First-principles data

crystal  space group  functional  result
LaMg2N2  P-3m1  DFT (r2SCAN)  ⟨q$_{Bader}$⟩(La) 1.28 e; ⟨q$_{Bader}$⟩(Mg) 1.64 e; ⟨q$_{Bader}$⟩(N) -2.28 e
C12H8Br2N4Ni  P-1  r²SCAN+rVV10  ⟨q$_{Bader}$⟩(Ni) 1.06 e; ⟨q$_{Bader}$⟩(C) 0.36 e; ⟨q$_{Bader}$⟩(N) -1.29 e; ⟨q$_{Bader}$⟩(H) 0.12 e; ⟨q$_{Bader}$⟩(Br) -0.57 e